At the r2SCAN+U level, Ni2(BO3)F [Pna21] shows a theoretical minimum direct band gap of 3.97 eV.